Computed values

*NHN → *N₂ + *H over Pt(111) was studied in RPBE//rev-vdW-DF2 (remark: the saddle is mainly another motion than the bond's breaking), where its Ea from the adsorbed reactant equals 0.59 eV. The band of the antisymmetric Si-C stretch of CH3 bonded to Si (mixed with the skeletal bend at Si bonded to two C and two O; rock of CH3 bonded to Si; one mode per cell) at the reacting site after the step O-H* + SiMe3(OMe) → O-SiMe2(OMe)* + CH4 on amorphous SiO2 with 4.1 OH per nm² (1.5 nm² cell) was studied in r2SCAN+rVV10 (remark: such values missed their lab check in r2SCAN+rVV10; one small patch, and a learned potential made the glass; the product may have lower forms), where its ν̃_harm equals 823 cm⁻¹ and its harmonic wavenumber ν̃ of the deuterated analogue (D instead of H) equals 740 cm⁻¹. initially bare Ag(111), after adsorbing 6.9 Br per nm² (0.86 nm² cell) was studied in r2SCAN+rVV10 (remark: a rebuilt layer, which a real surface needn't reach), where its mean Bader charge before the modification, lifted surface Ag bonded to 2 Br of the added atoms equals -0.02 e, its post-modification mean Bader charge, lifted surface Ag bonded to 2 added Br equals 0.45 e, its mean interatomic distance r(Ag–Ag) in the intact back bonds before the surface is modified, for a lifted surface Ag that goes on to bind 2 added Br equals 2.883 Å and its ⟨d_Ag–Ag⟩ of intact back bonds on the modified surface (lifted surface Ag bearing 2 added Br) equals 3.055 Å. BAs (F-43m) with a substitutional carbon concentration of 2.3×10²¹ cm⁻³ (6.25% of the boron sublattice) (periodic dopants in charge state q = 0, undoped lattice parameters from r2SCAN, w/o SOC) was studied in HSE06 on r2SCAN geometries (remark: not checked against measurements), where its Fermi energy measured from the bottom of the conduction band for rigid filling of the undoped host bands with as many electrons equals 0.450 eV and its density of states at EF with the host bands unperturbed and EF shifted to give the same electron concentration equals 9.2e+21 per eV per cm³. Ge at the Al position (Ge_Al) in α-aluminium oxide (overall spin moment 0 μB when the defect charge is +1, 1 μB when it is 0) was studied in r²SCAN (remark: one charge is never the lowest (negative U); from an extrapolated curve; such barriers missed their lab check, and real ones can be far lower), where its classical electron trapping barrier from configuration-coordinate potential energy curves, defect charge +1 before capture equals 0.00 eV, its Marcus activation energy for electron capture by the defect in charge state +1 equals 0.00 eV and its non-radiative hole-capture barrier by Marcus theory, starting from charge state 0 equals 1.22 eV. one Sb adatom on bare c-TaN(100) (distorted) was studied in transition-state theory on RPBE with rev-vdW-DF2's prefactor (remark: the same calculation in r2SCAN+rVV10 missed its lab check on barriers; a soft, vacancy-free slab, unlike the real crystal), where its surface-diffusion hop rate per path, second-lowest-barrier direction, 25 °C equals 91000 s⁻¹, its surface-diffusion hop rate per path, second-lowest-barrier direction, 100 °C equals 2.5e+06 s⁻¹, its surface-diffusion hop rate per path, second-lowest-barrier direction, 250 °C equals 1.1e+08 s⁻¹ and its surface-diffusion hop rate per path, second-lowest-barrier direction, 400 °C equals 9.1e+08 s⁻¹. A Mg–Y defect pair (Mg_Zr–Y_Zr) in monoclinic zirconium oxide (charge 0, spin 1/2, about C1 symmetry, nucleus: O with 1 O at 1.32 Å, 1 Zr at 2.28 Å and 1 Y at 2.40 Å, 1.32 Å from the atom with the most spin) was studied in PBEsol on HSE06 geometries (remark: the sign means little, as η is near 1), where its CQ(¹⁷O) equals -14.1 MHz. Within HSE06 on r2SCAN geometries, an In atom (neighbours O at 2.03, 2.10 and 2.14 Å; nearest metal In at 3.08 Å; 2.28 Å from the defect) with the most spin in its sphere at an O vacancy holding one H (charge 0; as H on metal; the missing O was bonded to 3 In; nearest metals In at 1.8 Å, In at 2.3 Å, In at 2.3 Å, Zn at 3.1 Å and In at 3.5 Å) in a-InZnO (In:Zn = 2:1) (remark: not checked against measurements; a learned potential made the glass; it may ionize in a larger cell; this method's Ga and In couplings were 30 to 70% too small in two measured radicals; the isotropic part lacks core polarization; this form is never the stable one in HSE06) is found to have a ¹¹⁵In hyperfine tensor average (Axx + Ayy + Azz)/3 of 2448 MHz, a ¹¹⁵In hyperfine coupling tensor principal component (smallest in magnitude) of 2376 MHz, an intermediate-magnitude principal value of the ¹¹⁵In hyperfine tensor of 2377 MHz and a strongest principal hyperfine coupling to the indium-115 nucleus of 2592 MHz. Within r²SCAN, Zr at the W position (Zr_W) in ditungsten nitride (I4₁/amd, #141) (remark: not checked against measurements; the host's order may not be its lowest; the ideal crystal is unstable in this method) is found to have a defect formation energy of dissolved Zr, chemical potentials fixed by bulk Zr and bulk W of -2.27 eV. Within r²SCAN, an O atom (bonded to 1 Ga and 2 Zn; 3.33 Å from the defect) at an O vacancy holding two H (charge 0; as two H on metals; the missing O was bonded to 2 Ga and 1 Zn; nearest metals Ga at 1.8 Å, Ga at 1.9 Å, Zn at 2.4 Å, Zn at 2.6 Å and Ga at 3.4 Å) in a-GaZnO (Ga:Zn = 1:1) (remark: such values missed their lab check; a learned potential made the glass; includes a lasting rearrangement of the glass) is found to have a ¹⁷O quadrupole coupling C_Q (eQV_zz/h) of 5.12 MHz and an EFG asymmetry parameter η of 0.45. A gain peak (mostly the C-H stretch of CH2 bonded to C and N) in the infrared difference spectrum (after less before, reacting groups only, field normal to the surface, 20 cm-1 line width) of the step Si-H* + Hf(NEtMe)4 → Si-Hf(NEtMe)3* + HNEtMe on hydrogen-terminated Si₀.₅Ge₀.₅(100) (2×1 reconstruction, one hydrogen atom at each end of every dimer) (cell covering 1.2 square nanometres) was studied in r2SCAN+rVV10 (remark: one random arrangement of the alloy; the product may have lower forms), where its ν̃_harm equals 2945 cm⁻¹. gallium ad-atom on a single freestanding sheet of 2H-phase WSe₂ was studied in dielectric-dependent range-separated hybrid r2SCAN (remark: such values missed their lab check), where its donor level (0/+) above Ev equals 1.73 eV, its donor level (0/+) below Ec equals 0.84 eV and its vacuum-aligned ε(+1/0) equals -4.03 eV. An O atom (neighbours In at 2.05 Å (which has 5 O), In at 2.15 Å (6 O), In at 2.22 Å (6 O); 2.71 Å from the defect) at interstitial H (charge -1; as H on metal; nearest metals In at 1.8 Å, Zn at 2.2 Å, In at 2.8 Å, In at 3.2 Å and In at 3.2 Å) in amorphous In-Ga-Zn-O (In:Ga:Zn = 10:1:1) was studied in HSE06 ΔSCF on r2SCAN geometries (remark: not checked against measurements; a learned potential made the glass; usually not the lowest form at this charge; includes a lasting rearrangement of the glass; without the cell's charged background, about 0.2 eV higher per unit of positive charge), where its ΔBE(O 1s) relative to the O mean in the defect-free film equals -0.68 eV. Within transition-state theory on PBEsol with r2SCAN+rVV10's prefactor, a single Al adatom at a B step (with a triangular microfacet) of Au(111) (remark: the same calculation in r2SCAN+rVV10 missed its lab check on barriers; the adatom is metastable, as it's lower once it enters or rearranges the surface; only a scale, as the barrier is under 3 kT) is found to have a terrace diffusion hop rate per path at 250 °C of 3e+11 s⁻¹ and a terrace diffusion hop rate per path at 400 °C of 5.2e+11 s⁻¹. Within PBEsol on r2SCAN+rVV10 geometries, a shorted capacitor of polar (Pca21) HfO2 (001) between Ti-ended TiN(111) electrodes (8 cation planes thick, rock-salt TiN strained to fit the film, abrupt single-domain model, polarization counted from cubic fluorite, with 1/2 O removed and 1/2 N added for each outermost cation at its top interface, polarized toward the top interface) (remark: the same calculation in HSE06 missed its lab check; a band edge is near the Fermi level in r2SCAN+rVV10, so carriers may spill into the film; electrons in the film probably pin an interface's barrier) is found to have a φBn at the interface where P points from the electrode into the film of 0.85 eV, an electron injection barrier at the electrode to which the polarization points of 0.27 eV, a depth of the valence-band maximum below the electrode Fermi level (P away from the interface) of 3.50 eV and a hole barrier height for polarization directed toward the interface of 4.07 eV. Ru on Ti's site in rutile TiO2 (P42/mnm) (net spin 1 μB at charge -1 and 0 μB at charge -2) was studied in r²SCAN (remark: depends on the cell's size; such barriers missed their lab check, and real ones can be far lower), where its classical electron trapping barrier from configuration-coordinate potential energy curves, defect charge -1 before capture equals 0.00 eV and its Marcus activation energy for electron capture by the defect in charge state -1 equals 0.00 eV. An O atom (bonded to 2 In and 2 Ga; 3.92 Å from the defect) at interstitial H (charge -1; as H on metal; nearest metals Ga at 1.6 Å, Ga at 1.9 Å, Ga at 2.6 Å, Ga at 2.9 Å and Ga at 3.0 Å) in a-InGaO (In:Ga = 1:5) was studied in LAK on r2SCAN geometries (remark: such values missed their lab check; a learned potential made the glass; usually not the lowest form at this charge; the sign means little, as η is near 1), where its ¹⁷O quadrupole coupling C_Q (eQV_zz/h) equals -2.59 MHz. A Co atom (bonded to 7 C, and to Ir of the surface) of intact adsorbed CoCp(CO)2 on Ir(111) with one fcc-bound O atom per four top-layer Ir atoms (2×2 periodicity) (θ = 0.98 nm⁻²) was studied in r2SCAN ΔSCF on r2SCAN+rVV10 geometries (remark: its lab check passed, but had no case like this; its calibration, in a metal, may not carry over; at best metastable, as a reacted form is lower; a bond of the surface opens; less sure for a transition metal in a compound), where its Co 2p3/2 core-level binding energy relative to EF (calibrated against one experimental peak) equals 778.95 eV. A C atom (bonded to 2 H, N and C, and to Mo of the surface) of intact adsorbed Hf(NEt2)4 on bare (110)-oriented molybdenum surface (θ = 0.65 nm⁻²) was studied in PBEsol ΔSCF on r2SCAN+rVV10 geometries (remark: not checked against measurements), where its core-level C 1s binding-energy shift (relative to C bonded to 2 H, N and C in gaseous Hf(NEt2)4, a mean over 8 such atoms, after adding the adsorbate-free surface's work function) equals -0.43 eV. Within LAK on r2SCAN geometries, an O atom (bonded to 2 In and 1 Ga; to 2 In and 2 Ga without the defect; 3.22 Å from the defect) at an O vacancy (charge +2; the missing O was bonded to 3 In; nearest metals In at 2.2 Å, In at 2.3 Å, In at 2.4 Å, Ga at 3.6 Å and Ga at 3.8 Å) in amorphous In-Ga oxide (In:Ga = 3:1) (remark: such values missed their lab check; a learned potential made the glass; includes a lasting rearrangement of the glass) is found to have a ¹⁷O quadrupole coupling C_Q (eQV_zz/h) of 4.58 MHz. Within LDA on r2SCAN+rVV10 geometries, a shorted capacitor of tetragonal (P4mm) PbTiO3 (001) between Ag(001) electrodes (16 cation planes thick, ending in TiO2 below and PbO above, fcc Ag strained to fit the film, abrupt single-domain model, polarized toward the top interface) (remark: the same calculation in HSE06 missed its lab check; the electrode is strained by up to 5.0%; sensitive to the k-mesh; a band edge is near the Fermi level in r2SCAN+rVV10, so carriers may spill into the film) is found to have a φBn at the interface where P points from the electrode into the film of 0.89 eV, an electron injection barrier at the electrode to which the polarization points of 0.04 eV, a depth of the valence-band maximum below the electrode Fermi level (P away from the interface) of 0.71 eV and a hole barrier height for polarization directed toward the interface of 1.55 eV. Within RPBE on r2SCAN+rVV10 geometries, a shorted capacitor of polar (Pca21) ZrO2 (001) between W(110) electrodes (8 cation planes thick, bcc W strained to fit the film, abrupt single-domain model, polarization counted from cubic fluorite, with 1/2 O added and 1/2 H added for each outermost cation at its top interface, polarized toward the top interface) (remark: not checked against measurements) is found to have a Φn(top interface) − Φn(stoichiometric top interface) of -0.55 eV. the rupture of the Hf–O linkage of Hf(OH)₃–OSi(OH)₃ (a molecular model of hafnium silicate) on reaction with HCl in water (route starting with metal binding of the new group, in 1 M pre-associated etchant with 3 extra explicit solvent waters) was studied in ωB97M-V/C-PCM//B3LYP-D4 (remark: this method missed its lab check; includes the metal's uptake of water; the metal may hold too few waters; forms with a further bridge, which can be much lower, were left out), where its free energy of the Hf–Cl bond-forming transition state TS1 relative to the isolated reactants at 25 °C equals -82.3 kJ/mol and its relative Gibbs energy of TS3 (Hf-O scission, 25 °C, separated reactants = 0) equals -45.3 kJ/mol. Within HSE, a Mg–Sn defect pair (Mg_C–Sn_C) in diamond (carbon) (defect charge +2, total spin 1, approximate point group C3v) (remark: such values missed their lab check; probably depends on the cell's size; not corrected for spin contamination) is found to have a ZFS parameter D (spin-spin only) of 863 MHz and a spin-spin ZFS parameter abs(ESS) of 0.00 MHz. Within LAK on r2SCAN geometries, a Ga atom (bonded to 5 O; 2.91 Å from the defect) at an O vacancy holding two H (charge +2; as one H on metal and a hydroxyl; the missing O was bonded to 1 In, 1 Ga and 1 Zn; nearest metals Ga at 2.1 Å, Zn at 2.2 Å, In at 2.7 Å, Ga at 2.8 Å and Zn at 3.1 Å) in amorphous In-Ga-Zn-O (In:Ga:Zn = 1:4:1) (remark: such values missed their lab check; a learned potential made the glass) is found to have a ⁷¹Ga C_Q of -15.1 MHz. Within B3LYP-D4/C-PCM, the transition state in the aqueous cleavage of the Si-C bond of Si(OSiH3)2(OH)-CH3 (a cluster model of a low-k organosilicate) by H3PO4 (3 further explicit waters, etchant at 1 mol/L, direct path with no adduct; at this point: Si-O forms, Si-C breaks and 3 H transfers) is found to have a distance between the central Si and the leaving C of 2.046 Å, an imaginary frequency magnitude of 1221 cm⁻¹, a Si-O distance (forming bond) of 1.796 Å and an attack angle relative to the bond to the leaving group of 86 degrees. Within r²SCAN, an O atom (bonded to 1 Ga and 3 Zn; 3.53 Å from the defect) at interstitial H (charge +1; as a hydroxyl; nearest metals Ga at 2.5 Å, In at 2.6 Å, In at 2.7 Å, Ga at 2.9 Å and Zn at 3.0 Å) in amorphous In-Ga-Zn-O (In:Ga:Zn = 1:1:2) (remark: not checked against measurements; a learned potential made the glass; without the cell's charged background, about 0.2 eV higher per unit of positive charge; with the core hole its sign may differ) is found to have a ΔEB(O 1s, initial state) with respect to the pristine-film O average of 0.57 eV and an O 1s BE shift (initial state only, same atom, defective minus pristine) of -0.01 eV. gaseous Ti(OtBu) (name: (tert-butoxo)titanium) was studied in binary-encounter-Bethe (BEB) theory on G0W0 levels//ωB97X-D3(BJ) (remark: not checked against measurements; a ground state's spin is unsure), where its Maxwellian electron-impact ionization rate coefficient at Te = 2 eV equals 2.3e-15 m³/s, its Maxwellian electron-impact ionization rate coefficient at Te = 3 eV equals 9.6e-15 m³/s, its Maxwellian electron-impact ionization rate coefficient at Te = 5 eV equals 3.9e-14 m³/s and its Maxwellian electron-impact ionization rate coefficient at Te = 10 eV equals 1.5e-13 m³/s. Within r2SCAN+rVV10, a capacitor at V = 0 (film: wurtzite Al₀.₆₇Sc₀.₃₃N (0001), both electrodes: TiN (111) with Ti termination) (8 cation planes thick, ordered alloy with zigzag chains of the rarer cation, rock-salt TiN strained to fit the film, single domain, with 1/3 O added for each outermost cation at its top interface, polarized away from the top interface) (remark: not checked against measurements; the electrode is strained by up to 5.6%; an interface reacted; sensitive to spin; carriers spilled into the film in r2SCAN+rVV10, so barriers and fields reflect a pinned band edge, not the interface) is found to have a dielectric displacement at the film centre of 122.6 μC cm⁻². the exchange reaction TaH(CH₃)₃Cl(g) + AlH₃(g) → TaH₂(CH₃)₃(g) + AlH₂Cl(g) was studied in ωB97X-D3(BJ), where its Ta–Cl interatomic distance for the bond that reacts in the first reactant equals 2.30 Å, its BO_Mayer(Ta–Cl) of the reacting bond in reactant 1 equals 1.09, its atomic charge of Ta in the first reactant from Hirshfeld population analysis equals 0.65 e, its internuclear distance of the reacting Al–H bond in the second reactant equals 1.59 Å, its Mayer bond order in reactant 2 of the Al–H bond involved in the reaction equals 0.95 and its net atomic charge of Al in the second reactant from Hirshfeld analysis equals 0.49 e. Within HISS + transition-state theory with r2SCAN prefactors, interstitial H in amorphous In-Ga-Zn oxide (In:Ga:Zn = 1:3:6) (154-atom sample no. 3) (remark: a learned potential made the glass; the activation energy is too high, to judge by measurements) is found to have a log D (base 10, D in cm²/s) for the +1 charge state at 100 °C of -18.8, a log D (base 10, D in cm²/s) for the +1 charge state at 200 °C of -15.3 and a log D (base 10, D in cm²/s) for the +1 charge state at 300 °C of -12.9. B-substituted ZnO (P63mc, Zn-site dopant fraction 1.39%, dopant density 5.9×10²⁰ cm⁻³) (periodic dopants in charge state q = 0, undoped lattice parameters from r2SCAN, w/o SOC) was studied in r²SCAN (remark: not checked against measurements), where its Fermi level relative to the conduction band minimum of the undoped host at the same electron concentration with a jellium background equals 0.872 eV.